Simulation summary

Crystal, System, Method, Remark, Charge state stable throughout the band gap of amorphous InGaZnO₄ [e]
C_O-F complex near the a-SiO₂/a-InGaZnO₄ interface, 4.0 Å into the amorphous InGaZnO4 from interface 1, HISS, one site in one model; shallow levels aren't counted; includes a wider rearrangement of the stack, 5